{"formula": "SrMgAg₅", "case": "thin film exposing the (100) face, roughly 7 Å in thickness, outermost Ag sites occupied by Li", "xc": "DFT-r2SCAN", "E_vac − E_F [eV]": 2.8}
{"formula": "tetragonal NiAl₅(110) surface", "sg": "P4/mmm, No. 123", "case": "9.9 Å thick", "xc": "DFT-PBEsol", "E_vac − E_F [eV]": 4.4}